crystal & system & method & remark & quadrupole coupling C_Q of ¹⁷O [MHz] & field-gradient asymmetry η \\
\hline
a-InGaZnO$_4$ (cooling rate 3 K/ps) & O atom (bonded to 1 In and 2 Ga at 1.87 to 2.07 Å), pristine, quenched model 5 & r2SCAN meta-GGA & such values missed their lab check; a learned potential made the glass & 5.24 & 0.52 \\